crystal & space group & system & theory & remark & result \\
\hline
the reaction (CH3)3CNH2* → CH3C(CH2)(CH3)NH2* + H* on Ir(111) precovered with 1.9 hfac per nm² & - & 1.61 nm² cell, hfac: hexafluoroacetylacetonate & optB88-vdW//rev-vdW-DF2 & the same calculation in rev-vdW-DF2 missed its lab check on clean surfaces' barriers & E$_a$ from the adsorbed reactant 0.71 eV \\
pristine (-111) facet of m-HfO$_2$ & - & surface O atom (bonded to 2 Hf, and to B of the adsorbate; level with the adsorbate-free surface's top heavy atom) beside intact adsorbed BF3, surface coverage 0.76 nm⁻² & PBEsol ΔSCF on r2SCAN+rVV10 geometries & its lab check passed, but had no case like this & O 1s core-level binding energy (CLBE, from the surface's pre-adsorption vacuum level, aligned to one measured peak) 536.30 eV; binding energy offset of the oxygen 1s photoemission peak from the substrate's own peak 0.64 eV \\
wurtzite GaN & P63mc & Al on Ga's site next to Mn on Ga's site, charge +1, spin 3/2, about C1 symmetry, nucleus: Ga with 4 N at 1.93 to 1.95 Å, 3.24 Å from the atom with the most spin & DD-PBE0 on HSE06 geometries & the isotropic part lacks core polarization & gallium-69 contact hyperfine constant 23.1 MHz; axial hyperfine coupling constant b of ⁶⁹Ga (with A∥ = a + 2b) 1.92 MHz \\
HCl/a-InGaZnO$_4$ (coverage 6.0 nm⁻², clean starting surface) & - & removal of one surface atom as H2O(g), 1.16 nm² surface cell & rev-vdW-DF2//r2SCAN+rVV10 & not checked against measurements; a rebuilt layer, which a real surface needn't reach; an upper bound; one patch of a glass that a learned potential made & lowest-energy removal cost among the sites examined, any ligands taken off the surface 0.76 eV \\
otherwise H-covered Si(110) & - & band of the bend of SiH bonded to Ge and two Si (mixed with the wag of PH2 bonded to Ge; 3 modes per cell) at the reacting site after the step PH3(g) → PH2* + H* (at two bonded surface atoms (bare Ge and bare Ge)), 1.3 nm² cell & r2SCAN+rVV10 & the product may have lower forms & lowest harmonic frequency in the band 630 cm^-1; highest harmonic normal-mode frequency within the band 636 cm^-1 \\
In-Ga-Zn oxide (amorphous, 3:2:1 metal atomic ratio) & - & In atom (bonded to 5 O; 3.36 Å from the defect) at interstitial H (charge -1; as a hydroxyl; nearest metals In at 2.6 Å, In at 2.6 Å, Ga at 2.7 Å, In at 2.7 Å and Ga at 3.0 Å) & r2SCAN meta-GGA & not checked against measurements; a learned potential made the glass; it may ionize in a larger cell; metals trap two of the electrons, and in HSE06 such forms are almost never as stable as charge +1; without the cell's charged background, about 0.2 eV higher per unit of positive charge; with the core hole its sign may differ & initial-state contribution to the In 1s binding energy shift from the average over In atoms in the defect-free film 0.26 eV; In 1s binding energy shift in the initial-state approximation, relative to the same atom without the defect 0.10 eV \\
TaN(001)/a-Al$_2$O$_3$/TaN(001) stack with 4.8 extra O atoms per nm² & - & Al atom (bonded to 1 F at 1.71 Å and 3 O at 1.75 to 1.79 Å; bonded to the added F; 3.5 Å into the amorphous Al2O3 from the electrode's outer plane) at interstitial F (2.0 Å into the amorphous Al2O3 from the electrode's outer plane) in a stack & PBEsol ΔSCF on r2SCAN geometries & atoms' shifts narrowly missed their lab check; one small model of the interface; the stack has a lower, rebuilt form; the oxide's binding energies are probably too high & Al 2p BE (vs. E$_F$, calibrated to one measured line) 75.95 eV \\
Zn on Si's site near the interface of amorphous SiO2 on amorphous InGaZnO4 & - & 5.7 Å into the amorphous SiO2 from interface 2, at a site bonded to 4 O & HSE06 hybrid DFT & one site in one model & net magnetic moment (spin only) in charge state -1 1 μ_B; distance from the Zn atom to its nearest bonded neighbor, O, in the -1 charge state 1.823 angstrom; IAO partial charge on Zn (charge state -1) 1.54 e; maximum on-site spin moment from Hirshfeld partitioning, on O, charge state -1 0.49 μ_B \\
indium gallium oxide (amorphous, 2 In per 1 Ga) & - & In atom (bonded to 5 O and 1 H; to 6 O without the defect; 2.06 Å from the defect) at an O vacancy holding two H (charge 0; as two H on metals; the missing O was bonded to 1 In and 2 Ga; nearest metals Ga at 1.9 Å, Ga at 2.0 Å, In at 2.5 Å, In at 3.1 Å and In at 3.3 Å) & HSE06 on r2SCAN geometries & such values missed their lab check, which had only other elements; a learned potential made the glass & indium-115 quadrupolar coupling C_Q 108 MHz \\
rutile TiO$_2$ & P4$_2$/mnm & technetium-for-titanium substitution (Tc$_\text{Ti}$), charge +2, spin 1/2, about C2 symmetry, nucleus: Ti with 6 O at 1.87 to 2.04 Å, 3.04 Å from the atom with the most spin, mean of 2 alike & DD-PBE0 on HSE06 geometries & - & Voronoi spin population of the atom 0.010 electrons \\
HfZrO$_4$ & Pc & pair made of a tantalum-for-hafnium substitution and a native oxygen interstitial (Ta$_\text{Hf}$–O$_\text{i}$), polar orthorhombic phase, Hf and Zr in alternate (001) planes, charge -2, spin 1/2, about C1 symmetry, nucleus: Zr with 7 O at 2.03 to 2.30 Å, 3.42 Å from the atom with the most spin & HSE06 hybrid DFT & - & Voronoi spin population of the atom 0.008 electrons; l = 0 projected spin population in the atom's PAW sphere 0.002 electrons; d-projected spin magnetization within the atom's PAW sphere 0.006 electrons \\
indium zinc oxide (amorphous, 5 In per 1 Zn) & - & O atom (bonded to 3 In and 1 Zn; to 3 In without the defect; 3.10 Å from the defect) at an O vacancy holding one H (charge -1; as H on metal; the missing O was bonded to 4 In; nearest metals In at 2.0 Å, In at 2.2 Å, In at 2.3 Å, In at 2.4 Å and Zn at 3.3 Å) & LAK on r2SCAN geometries & such values missed their lab check; a learned potential made the glass; it may ionize in a larger cell; metals trap two of the electrons, and in HSE06 such forms are almost never as stable as charge +1 & oxygen-17 quadrupolar coupling C_Q -0.70 MHz \\
non-crystalline In$_2$O$_3$ & - & In atom (bonded to 6 O; to 5 O without the defect; 2.68 Å from the defect) at interstitial H (charge -1; as a hydroxyl; nearest metals In at 2.6 Å, In at 2.7 Å, In at 2.7 Å, In at 2.9 Å and In at 2.9 Å) & r2SCAN meta-GGA & not checked against measurements; a learned potential made the glass; metals trap two of the electrons, and in HSE06 such forms are almost never as stable as charge +1; includes a lasting rearrangement of the glass; without the cell's charged background, about 0.2 eV higher per unit of positive charge; with the core hole its sign may differ & initial-state contribution to the In 1s binding energy shift from the average over In atoms in the defect-free film -0.51 eV; In 1s binding energy shift in the initial-state approximation, relative to the same atom without the defect -0.23 eV \\
monoclinic ZrO$_2$ & - & pair made of a fluorine-for-oxygen substitution and a hafnium-for-zirconium substitution (F$_\text{O}$–Hf$_\text{Zr}$), charge 0, spin 1/2, on the O site with 3 Zr at a mean 2.09 Å, about C1 symmetry, nucleus: Zr with 7 O at 2.09 to 2.28 Å, 3.37 Å from the atom with the most spin & r2SCAN on HSE06 geometries & hardly checked against measurements for such a metal; the orbital term is left out, and may be large; the isotropic part lacks core polarization; in a test radical the isotropic part was over 25% off the all-electron value & ⁹¹Zr anisotropic hyperfine coupling constant b (A∥ = a + 2b) -4.23 MHz \\
Si$_3$H$_8$* + F* → SiH$_3$SiH$_2$SiH$_2$* + HF* on Mo/Si-terminated tetragonal MoSi$_2$(110) & - & - & harmonic transition-state theory on optB88-vdW//rev-vdW-DF2 & the same calculation in rev-vdW-DF2 missed its lab check on barriers; an adsorbate has partly split & 200 °C forward rate constant per site at unit coverages, log10(k/s⁻¹) 0.5; 300 °C forward rate constant per site at unit coverages, log10(k/s⁻¹) 2.7; 400 °C forward rate constant per site at unit coverages, log10(k/s⁻¹) 4.3 \\
cubic Y$_2$O$_3$ & - & chlorine-for-oxygen substitution (Cl$_\text{O}$), total spin moment of 0 μB in the +1 charge state and 1 μB in the 0 charge state & r2SCAN meta-GGA & - & configuration-coordinate difference ΔQ between the q = +1 and q = 0 equilibrium geometries 2.75 amu^½ Å; largest single-atom relaxation between charge states +1 and 0 0.14 angstrom \\
Bi/Zn(0001) (single adatom) & - & - & transition-state theory on RPBE with r2SCAN+rVV10's prefactor & the same calculation in r2SCAN+rVV10 missed its lab check on barriers & Γ$_{hop}$ per path in the easiest direction at 25 °C 2.3e+10 s⁻¹; Γ$_{hop}$ per path in the easiest direction at 100 °C 5.3e+10 s⁻¹ \\
gas-phase ligand exchange WH2Cp2 + SiH2I2 → WHCp2I + SiH3I & - & - & PBE0-D3(BJ)//ωB97X-D3(BJ) & not checked against measurements & reaction enthalpy ΔH$_r$ (298 K) -8.8 kJ/mol \\
hexafluorobutadiene adsorbed on bare hexagonal La2O3(0001) & - & non-dissociative adsorption, θ = 0.83 nm⁻² & RPBE-D3//r2SCAN+rVV10 & not checked against measurements; at best metastable, as a reacted form is lower in r2SCAN+rVV10 & adsorption energy, negative when adsorption is favourable -1.10 eV \\
sphalerite-structure GaN:(Li,Si) with 12.5 at.% Li and 25 at.% Si relative to all cations & - & σ = 0, single SQS configuration, Ga$_{30}$Si$_{12}$Li$_6$N$_{48}$ & HSE06 on r2SCAN+rVV10 geometries & not checked against measurements & total energy relative to the wurtzite structure 49.0 meV per formula unit \\
amorphous HfO$_2$ on an amorphous InGaZn$_4$O$_7$ substrate & - & O atom (bonded to 1 H at 1.00 Å, 1 Zn at 1.99 Å and 1 In at 2.08 Å; bonded to the added H; 2.1 Å into the amorphous InGaZn4O7 from the interface) at N on O's site with added H (charge +6; 4.0 Å into the amorphous InGaZn4O7 from the interface) in a stack & HSE06 ΔSCF & atoms' shifts narrowly missed their lab check; one small model of the interface; includes a wider rearrangement of the stack; an unsure alignment; atoms move off their sites & defect-induced shift in the O 1s binding energy of the same atom 1.91 eV \\
Si dangling bond back-bonded to three O atoms near the Si(001)/SiO$_2$ interface, model 2 & - & 2.6 Å into the amorphous SiO2 from interface 1, total charge 0, reaction: Si-H + H2S → Si-SH + H2 & HISS & one path at one site in one model; more than one step, with one saddle converged; not checked against measurements & E(TS) w.r.t. isolated passivated site (q = 0) + gas-phase H$_2$S 2.78 eV \\
In-Ga-Zn oxide (amorphous, 10:1:1 metal atomic ratio) & - & In atom (bonded to 5 O at 2.09 to 2.26 Å), non-defective cell, melt-quench realization 7 & HSE06 on r2SCAN geometries & such values missed their lab check, which had only other elements; a learned potential made the glass & indium-115 quadrupolar coupling C_Q 210 MHz \\
initially bare ZrN(100) after replacing 1.2 N per nm² with O & - & reaction N(surface) + H2O(g) + 1/2 H2(g) → O(surface) + NH3(g), 0.84 nm² surface cell & r2SCAN+rVV10 & not checked against measurements & average ΔE of reaction over the coverage range from zero to the present coverage -0.38 eV \\
Pb-doped ZnO (P63mc, 6.25% of Zn sites substituted, 2.6×10²¹ cm⁻³) & - & neutral dopants on a regular lattice, r2SCAN cell of the dopant-free crystal, SOC off & r2SCAN meta-GGA & not checked against measurements & computed average position of the impurity-derived gap band with respect to the valence band top 0.52 eV; computed bottom of the impurity band in the band gap, measured from the valence band maximum 0.00 eV; computed upper edge of the in-gap impurity band relative to the VBM 0.71 eV; in-gap impurity band (IB) occupancy 100 %; degree of localisation on Pb of the impurity band in the gap 21 %; total projected weight of the in-gap impurity states on Pb's neighbors 54 % \\
glassy Y$_2$Si$_2$O$_7$ & - & one Kr atom, at rest in the lowest-energy site of one cell, centered 2.58 Å from the nearest atom of the pristine glass, shortest contact Kr–O 2.79 Å & r2SCAN+rVV10 & a learned potential made the glass & maximum guest harmonic frequency in the frozen-host approximation 140 cm^-1; harmonic wavenumber ν̃ of the 2nd highest guest mode in a rigid glass matrix 110 cm^-1; guest harm. vib. freq. (3rd highest, glass fixed) 70 cm^-1 \\
MgO(100) (clean surface) & - & surface Mg atom (bonded to 5 O, and to O of the adsorbate; 0.1 Å above the adsorbate-free surface's top heavy atom) beside intact adsorbed AlMe2(OiPr), surface coverage 0.71 nm⁻² & r2SCAN+rVV10 & - & min. Mg-O bond distance 2.02 angstrom; longest Mg–O bond length 2.28 angstrom; surface–adsorbate Mg–O bond length 2.04 angstrom \\
In-Ga-Zn oxide (amorphous, 2:3:1 metal atomic ratio) & - & In atom (bonded to 6 O; 3.91 Å from the defect) at an O vacancy (charge 0; the missing O was bonded to 2 In and 2 Ga; nearest metals Ga at 1.7 Å, In at 1.9 Å, Ga at 2.6 Å, In at 2.7 Å and Ga at 3.6 Å) & HSE06 on r2SCAN geometries & such values missed their lab check, which had only other elements; a learned potential made the glass & indium-115 quadrupolar coupling C_Q 151 MHz \\
IrSi & Pnma & Hf migration by the vacancy mechanism, on Ir's site, paired with a vacancy of Ir, axes b < a < c & optB86b-vdW on r2SCAN geometries & not checked against measurements; activation energies built on it missed their lab check & migration energy along [010] 2.74 eV; upper bound on the 3D migration barrier 3.31 eV; highest saddle-point energy for solute jumps, relative to the most stable solute–vacancy pair 2.60 eV \\
hydroxylated α-Al2O3(0001), with 15.3 bridging OH per nm² & - & band of the scissor of CH2 bonded to C and Zn (one mode per cell) at the reacting site after the step O-SiMe3* + ZnEt2 → O-ZnEt* + SiMe3Et (earlier: SiMe3(NMe2) binds at O-H and loses NMe2 as HNMe2), 1.4 nm² cell & rev-vdW-DF2 & not checked against measurements; the product may have lower forms & infrared intensity per cell for polarization perpendicular to the surface 2.1 km/mol \\
MoP & P-6m2 & chlorine hopping between interstitial positions, Cl kick-out mechanism on the P sublattice, rate-limiting saddle for [001] diffusion, 4 Mo and 2 P around Cl, host P relaxed off-site & r2SCAN meta-GGA & rough, from a coarse k-mesh & Ω$_{rel}$ 26.6 Å3 \\
TS for inward diffusion of S at Rh(110) & - & S coverage 1.6 atoms/nm², between the most stable surface site and the most stable subsurface site up to 2.15 Å deep & rev-vdW-DF2 & the saddle leads to a state with a displaced host atom & q$_{Bader}$(S) -0.15 e \\